## SnHf$_3$O$_8$ (P2, no. 3)
evGW@r2SCAN results
computed VBM–CBM gap: 6.39 eV